{"compound": "zinc-blende boron phosphide", "system": "point defect F_P", "method": "HSE06", "(+1/0) donor level above the valence band [eV]": 0.80, "(+1/0) donor level below the conduction band [eV]": 1.16, "(0/-1) acceptor level above the valence band [eV]": 1.77, "(0/-1) acceptor level below the conduction band [eV]": 0.20}
{"compound": "diamond cubic silicon", "space_group": "Fd-3m, #227", "system": "As_Si–Cl_i center, in its lowest form at each charge", "method": "r2SCAN", "remark": "the pair may not be bound", "(+2/0) transition level above the valence band [eV]": 0.21, "pressure coefficient of ε(+2/0) − EV [meV/GPa]": -7, "d[EC − ε(+2/0)]/dP [meV/GPa]": -11}
{"compound": "B-tantala", "system": "point defect Be_Ta", "method": "HSE06", "remark": "a charge may not be stable; the host's gap is unsure", "(+2/+1) double donor level above the valence band [eV]": 1.35, "(+2/+1) double donor level below the conduction band [eV]": 3.41, "(+1/0) donor level above the valence band [eV]": 1.44, "(+1/0) donor level below the conduction band [eV]": 3.32}
{"compound": "zinc-blende cadmium sulphide", "system": "point defect Ru_i", "method": "r²SCAN with HSE06 band edges", "remark": "a lower state may be missing; less sure for a partly filled d or f shell; a charge may not be stable; an unsure finite-size correction", "(+3/+2) triple donor level above the valence band [eV]": 0.27, "(+3/+2) triple donor level below the conduction band [eV]": 1.84}
{"compound": "C_Se defect in a free-standing GaSe monolayer", "method": "dielectric-dependent range-separated hybrid r²SCAN", "remark": "such values missed their lab check", "(+1/0) donor level above the valence band [eV]": 0.47, "(+1/0) donor level below the conduction band [eV]": 3.27, "vacuum-aligned ε(+1/0) [eV]": -6.33, "(0/-1) acceptor level above the valence band [eV]": 1.77, "(0/-1) acceptor level below the conduction band [eV]": 1.96, "vacuum-aligned ε(0/-1) [eV]": -5.02}
{"compound": "wurtzite gallium(III) nitride", "system": "Sc_Ga–V_N center, net spin 0 μB at charge +3 and 1 μB at charge +2, in a metastable form at charge +3", "method": "HSE06", "remark": "the pair isn't bound at some charges", "(+3/+2) triple donor level above the valence band [eV]": 0.17, "(+3/+2) triple donor level below the conduction band [eV]": 3.05}
{"compound": "monoclinic hafnia", "space_group": "P21/c, #14", "system": "point defect C_O, on the O site with 3 Hf neighbours at a mean 2.08 Å, net spin 0 μB at charge +4 and 1 μB at charge +3, in a metastable form at charge +4", "method": "r2SCAN", "remark": "it has rearranged away from the named sites; this method missed its lab check", "(+4/+3) transition level above the valence band [eV]": 1.58, "(+4/+3) transition level below the conduction band [eV]": 3.00}
{"compound": "monoclinic zirconium dioxide", "space_group": "P21/c, #14", "system": "point defect Cl_O, in its lowest form at each charge", "method": "HSE06", "remark": "not checked against measurements", "(0/-1) acceptor level above the valence band [eV]": 5.13, "pressure coefficient of ε(0/-1) − EV [meV/GPa]": 7, "d[EC − ε(0/-1)]/dP [meV/GPa]": -11}
{"compound": "alpha-quartz silicon dioxide", "space_group": "P3221, #154", "system": "point defect Fe_i, in its lowest form at each charge", "method": "HSE06", "remark": "not checked against measurements", "(+2/+1) double donor level above the valence band [eV]": 3.66}
{"compound": "h-boron nitride", "system": "point defect P_N", "method": "r²SCAN+rVV10 with HSE06 band edges + a polaron self-interaction correction", "remark": "may be too deep; the host's gap may be too narrow", "(+1/0) donor level above the valence band [eV]": 0.70, "(+1/0) donor level below the conduction band [eV]": 4.81}
{"compound": "alpha-aluminum oxide", "space_group": "R-3c, #167", "system": "point defect Ag_i", "method": "r²SCAN with HSE06 band edges", "remark": "a lower state may be missing; the guest may have taken a host atom's site; less sure for a partly filled d or f shell; an unsure finite-size correction; the carriers may be the host's own; a charge may not be stable; the host's gap may be too narrow", "(+4/+3) transition level above the valence band [eV]": 0.58, "(+4/+3) transition level below the conduction band [eV]": 7.53}
{"compound": "V_Se in free-standing monolayer SnSe (puckered)", "method": "r²SCAN+rVV10 + SOC", "remark": "one charge is never the lowest in HSE06 (negative U); an unsure charge correction; such values missed their lab check", "(-1/-2) double acceptor level above the valence band [eV]": 0.94, "(-1/-2) double acceptor level below the conduction band [eV]": 0.36, "vacuum-aligned ε(-1/-2) [eV]": -3.70}
{"compound": "an extra Cu atom in amorphous SiOCN with 11% H", "system": "mean over cells' lowest sites", "method": "PBEsol on r²SCAN geometries", "remark": "not checked against measurements; the glass is a bond-switching model", "(+1/0) donor level above the valence band [eV]": 2.23, "(0/-1) acceptor level above the valence band [eV]": 2.33}
{"compound": "gamma-indium monoselenide", "space_group": "R3m, #160", "system": "point defect H_i", "method": "r²SCAN+rVV10 with HSE06 band edges", "remark": "a lower state may be missing", "(+1/-1) transition level above the valence band [eV]": 0.74, "(+1/-1) transition level below the conduction band [eV]": 0.42}
{"compound": "GaAl7N8", "space_group": "Cm", "system": "interstitial Cr, an ordered alloy", "method": "HSE06", "remark": "a lower state may be missing; less sure for a partly filled d or f shell; the host's gap may be too narrow; this method missed its lab check", "(+3/+2) triple donor level above the valence band [eV]": 1.72, "(+3/+2) triple donor level below the conduction band [eV]": 3.51, "(+2/+1) double donor level above the valence band [eV]": 2.84, "(+2/+1) double donor level below the conduction band [eV]": 2.39, "(+1/0) donor level above the valence band [eV]": 4.16, "(+1/0) donor level below the conduction band [eV]": 1.06}
{"compound": "rutile germania", "space_group": "P42/mnm, #136", "system": "point defect Li_i", "method": "r²SCAN with HSE06 band edges + a hydrogenic model with r²SCAN's band mass", "remark": "a lower state may be missing; the host's gap may be too narrow", "(+1/0) donor level above the valence band [eV]": 3.73, "(+1/0) donor level below the conduction band [eV]": 0.02}
{"compound": "Sb on Ga's site in free-standing monolayer GaS", "method": "dielectric-dependent range-separated hybrid r²SCAN", "remark": "such values missed their lab check", "(0/-1) acceptor level above the valence band [eV]": 3.12, "(0/-1) acceptor level below the conduction band [eV]": 1.17, "vacuum-aligned ε(0/-1) [eV]": -4.22, "(-1/-2) double acceptor level above the valence band [eV]": 3.94, "(-1/-2) double acceptor level below the conduction band [eV]": 0.35, "vacuum-aligned ε(-1/-2) [eV]": -3.40}
{"compound": "O_i defect in amorphous Ga-Zn oxide, cation ratio Ga:Zn = 5:1", "system": "at a site where it rests at charge 0 as a peroxide ion, with O bonded to Ga at 1.84 Å, and O bonded to Ga at 1.87 Å, Ga at 1.93 Å", "method": "HSE06 (relaxed in HSE06)", "remark": "a learned potential made the glass; not checked against measurements, and a related check on crystals missed; one site in one model", "(0/-2) transition level above the valence band [eV]": 1.75}
{"compound": "rutile stannic oxide", "system": "point defect In_Sn, in its lowest form at each charge", "method": "DD-r²SCAN", "remark": "not checked against measurements", "(+1/0) donor level above the valence band [eV]": 0.91, "pressure coefficient of ε(+1/0) − EV [meV/GPa]": -7, "d[EC − ε(+1/0)]/dP [meV/GPa]": 61}
{"compound": "Ni_Pt point defect in suspended monolayer 1T-PtSe2", "method": "rev-vdW-DF2", "remark": "such values missed their lab check", "(0/-1) acceptor level above the valence band [eV]": 1.41, "(0/-1) acceptor level below the conduction band [eV]": -0.11, "vacuum-aligned ε(0/-1) [eV]": -4.45, "(-1/-2) double acceptor level above the valence band [eV]": 2.25, "(-1/-2) double acceptor level below the conduction band [eV]": -0.95, "vacuum-aligned ε(-1/-2) [eV]": -3.61}
{"compound": "HfSiO4", "space_group": "I41/amd", "system": "Mn on Hf's site, in its lowest form at each charge", "method": "r2SCAN", "remark": "not checked against measurements", "(-1/-2) double acceptor level above the valence band [eV]": 2.54, "pressure coefficient of ε(-1/-2) − EV [meV/GPa]": 55, "d[EC − ε(-1/-2)]/dP [meV/GPa]": -30}
{"compound": "wurtzite AlN", "space_group": "P63mc", "system": "Ga on Al's site next to a vacancy of N, in its lowest form at each charge", "method": "r2SCAN", "remark": "not checked against measurements", "(+1/0) donor level above the valence band [eV]": 3.43, "pressure coefficient of ε(+1/0) − EV [meV/GPa]": 0, "d[EC − ε(+1/0)]/dP [meV/GPa]": 42}
{"compound": "Ti atom at an interstitial site inside a suspended 2H-MoS2 monolayer", "method": "r²SCAN+rVV10 + SOC", "remark": "the same atoms are lower as another defect; such values missed their lab check", "(+1/0) donor level above the valence band [eV]": 0.31, "(+1/0) donor level below the conduction band [eV]": 1.42, "vacuum-aligned ε(+1/0) [eV]": -5.82, "(0/-1) acceptor level above the valence band [eV]": 1.40, "(0/-1) acceptor level below the conduction band [eV]": 0.33, "vacuum-aligned ε(0/-1) [eV]": -4.72}
{"compound": "Ge1 Si3", "space_group": "P-4m2, #115", "system": "point defect As_Ge, an ordered alloy", "method": "r²SCAN with HSE06 band edges", "remark": "may be too deep; only probably shallow; this method missed its lab check", "(+1/0) donor level above the valence band [eV]": 0.89, "(+1/0) donor level below the conduction band [eV]": 0.04}
{"compound": "orthorhombic germanium monoselenide", "system": "point defect Ti_Ge", "method": "r²SCAN+rVV10 with HSE06 band edges", "remark": "less sure for a partly filled d or f shell; this method missed its lab check", "(+1/0) donor level above the valence band [eV]": 0.63, "(+1/0) donor level below the conduction band [eV]": 0.73}
{"compound": "anatase TiO2", "space_group": "I41/amd", "system": "interstitial Cl", "method": "r²SCAN with HSE06 band edges", "remark": "a lower state may be missing; the host's gap is unsure", "(+3/+1) transition level above the valence band [eV]": 1.71, "(+3/+1) transition level below the conduction band [eV]": 1.92, "(+1/-1) transition level above the valence band [eV]": 2.21, "(+1/-1) transition level below the conduction band [eV]": 1.42}
{"compound": "N_Si defect in a free-standing WSi2N4 monolayer", "method": "r²SCAN+rVV10", "remark": "such values missed their lab check", "(0/-1) acceptor level above the valence band [eV]": 0.71, "(0/-1) acceptor level below the conduction band [eV]": 1.53, "vacuum-aligned ε(0/-1) [eV]": -4.51}
{"compound": "3C-silicon carbide", "space_group": "F-43m, #216", "system": "point defect Y_Si", "method": "HSE06", "remark": "not checked against measurements", "(+1/0) donor level above the valence band [eV]": 0.38, "(+1/0) donor level below the conduction band [eV]": 1.85, "(0/-1) acceptor level above the valence band [eV]": 0.93, "(0/-1) acceptor level below the conduction band [eV]": 1.30}
{"compound": "B-niobium(V) oxide", "system": "point defect P_Nb", "method": "HSE06", "remark": "the carriers may be the host's own; a charge may not be stable; the host's gap is unsure", "(+4/+2) transition level above the valence band [eV]": 1.36, "(+4/+2) transition level below the conduction band [eV]": 2.81}
{"compound": "2H-MoSe2", "space_group": "P63/mmc", "system": "Zr on Mo's site", "method": "r²SCAN+rVV10 with HSE06 band edges", "remark": "less sure for a partly filled d or f shell; a lower state may be missing", "(0/-1) acceptor level above the valence band [eV]": 0.33, "(0/-1) acceptor level below the conduction band [eV]": 1.06}
{"compound": "A-lanthana", "system": "vanadium on the La site, in its lowest form at each charge", "method": "r2SCAN", "remark": "not checked against measurements", "(+2/+1) double donor level above the valence band [eV]": 2.16, "pressure coefficient of ε(+2/+1) − EV [meV/GPa]": -39, "d[EC − ε(+2/+1)]/dP [meV/GPa]": 41}
{"compound": "ScAl7N8", "space_group": "Cm", "system": "interstitial P, an ordered alloy", "method": "G₀W₀@r²SCAN + r²SCAN relaxation energies", "remark": "a lower state may be missing; the guest may have taken a host atom's site; a charge may not be stable; the host's gap may be too narrow; not converged with the cell's size; not checked against measurements", "(-1/-3) transition level above the valence band [eV]": 5.37}